crystal & symmetry & case & theory & remark & result \\
\hline
hydroxylated MgO (111) facet (initially 13.1 bridging OH/nm²) at a surface uptake of 8.7 HCl/nm² & - & reaction HCl(g) → HCl(surface, split or whole), 0.92 nm^2 surface supercell & RPBE//r2SCAN+rVV10 & not checked against measurements; a rebuilt layer, which a real surface needn't reach & average reaction energy from zero to this coverage -0.38 eV; mean reaction energy between 6.6 nm⁻² and this coverage -0.11 eV \\
beta-gallium sesquioxide & C2/m & Al$_{\mathrm{Ga}}$–Mg$_{\mathrm{Ga}}$ center, charge +1, spin 1, on the Ga site with 6 O at a mean 2.00 Å and the Ga site with 6 O at a mean 2.00 Å, about C1 symmetry, nucleus: O with 2 Ga at 1.92 to 2.11 Å and 1 Mg at 2.14 Å, with the most spin & hybrid DFT (HSE06) & - & p-projected spin magnetization within the atom's PAW sphere 0.699 electrons \\
Sb in place of one Ru atom 2.3 Å below the Ru(10-11) surface & - & - & r2SCAN+rVV10 on rescaled rev-vdW-DF2 geometries & the same calculation in rev-vdW-DF2 missed its lab check on pure metals & energy change on replacing one ruthenium atom with antimony drawn from gaseous SbH$_{3}$ less 3/2 H$_{2}$, the removed atom going to solid ruthenium -0.31 eV; segregation energy relative to the equivalent site 4.4 Å below the surface (negative if this site is favored) 0.23 eV \\
hydroxyl-terminated monoclinic HfO$_{2}$($\bar{1}$11) with 2.3 terminal and 2.3 bridged OH per nm² & - & band of the bend of OH bonded to two Hf (the 3rd highest in wavenumber of 5 such; 2 modes per cell) at the reacting site before the step O-H* + RuCp2 → O-Ru(C5H5)* + CpH, supercell cross-section 1.3 nm² & rev-vdW-DF2 & such values missed their lab check in r2SCAN+rVV10 & intensity-weighted ⟨ν̃_harm⟩ 810 cm-1 \\
α-cristobalite SiO2(101) with 4.9 single silanols per nm² & - & loss peak (mostly the O-H stretch of weakly hydrogen-bonded OH bonded to Si; the lower in wavenumber of 2 such) in the infrared difference spectrum (after less before, reacting groups only, field normal to the surface, 20 cm-1 line width) of the step O-H* + Si(nPr)(OMe)3 → O-Si(nPr)(OMe)2* + MeOH, 1.6 nm² cell & r2SCAN+rVV10 & not checked against measurements; the product may have lower forms & infrared (IR) absorption intensity lost per simulation cell, as for one line of the same height 54 km/mol \\
cubic gallium monoarsenide & - & Mg$_{\mathrm{Ga}}$–V$_{\mathrm{As}}$ center, charge -2, atom: As with 3 Ga at 2.42 to 2.43 Å and 1 Mg at 2.61 Å, 2.6 Å from the defect & DFT (r2SCAN) & - & net Bader charge on As in the ground state -0.91 e; change in As Bader charge relative to the perfect crystal -0.24 e \\
AlN in the amorphous state & - & reaction Al-N + CH3OH → Al-OCH3 + H-N of one molecule with one Al-N bond, one representative bond of length 1.92 Å between the attacked Al (bound to 4 N) and the departing N (bound to 4 Al, at 102°, 106° and 124° to the bond) & PBE0-D3(BJ) on r2SCAN+rVV10 geometries & the same calculation in r2SCAN+rVV10 missed its lab check on reaction energies; a learned potential made the glass; other bonds change too; the search is unsure in glasses with a metal; the molecule falls apart with no barrier; the attacked bond doesn't fully break & energy change on reaction, starting from the free gas and the gas-free glass (negative when favoured) 4.11 eV \\
bare GaN(10$\bar{1}$0) surface & - & band of the antisymmetric deformation of CH3 bonded to N (mixed with the umbrella of CH3 bonded to N; 17 modes per cell) at the reacting site after the step Hf(NMe2)4 → Hf(NMe2)3* + NMe2*, supercell cross-section 1.0 nm² & r2SCAN+rVV10 & the product may have lower forms & harmonic wave number of the lowest-energy mode in the band 1430 cm-1; position of the band's highest-lying mode in the harmonic approximation 1513 cm-1; harmonic wavenumber for polarization perpendicular to the surface 1496 cm-1; harmonic frequency for in-plane polarization 1468 cm-1 \\